DFT results

[RPBE//rev-vdW-DF2] surface decomposition of CH2* to CH* + H* on the Si termination of TiSi2(111) in the C54 phase: activation barrier from the adsorbed reactant = 0.67 eV
[harmonic transition-state theory on rev-vdW-DF2] cyclo[CH(SiI3)CHCHCHCH]* → C5H5* + SiI3* on the Si-terminated PtSi(011) surface (b < a < c) (remark: this method missed its lab check on barriers): log10 of the forward rate constant in s⁻¹ (200 °C) = 1.1, log10 of the forward rate constant in s⁻¹ (300 °C) = 3.3, log10 of the forward rate constant in s⁻¹ (400 °C) = 5.0, log10 of the reaction probability per collision from the gas (300 °C) = 0.0
[DD-RSH-CAM] wurtzite BeO in P6_3mc, Mg_{Be} center (remark: this charge state isn't settled): distance from the Mg atom to its nearest neighbour, O (charge +2) = 1.81 Å, displacement of the Mg atom from the lattice site (charge +2) = 0.61 Å, distance from the Mg atom to its nearest neighbour, O (charge +1) = 1.86 Å, displacement of the Mg atom from the lattice site (charge +1) = 0.07 Å, distance from the Mg atom to its nearest neighbour, O (charge 0) = 1.85 Å, displacement of the Mg atom from the lattice site (charge 0) = 0.05 Å
[r²SCAN on HSE06 geometries] diamond cubic Si, Ge_{Si}-Si_{i} associate, charge -1, spin 1/2, about Cs symmetry, nucleus: Si with 4 Si at 2.34 to 2.36 Å, 5.05 Å from the atom with the most spin, mean of 2 alike (remark: probably depends on the cell's size; sensitive to the k-mesh; the isotropic part lacks core polarization): isotropic ²⁹Si hyperfine coupling a = -39.5 MHz, axial ²⁹Si hyperfine coupling b (A∥ = a + 2b) = -0.42 MHz